Simulation summary

GaScAg2S4 [I-42m, No. 121]; MACE-MPA-0 (machine-learned potential); E_form -0.80 eV/atom
beta-caesium lead bromide; r2SCANh; theoretical direct band gap 2.709 eV
Ni3Pd2PtMnFe [Pm, No. 6]; DFT (r2SCAN); net magnetization 1.25 Bohr magnetons per atom
ordered TiFeCoAl0.5Ga0.5 [P-4m2, No. 115]; DFT (r2SCAN); E_form -0.44 eV/atom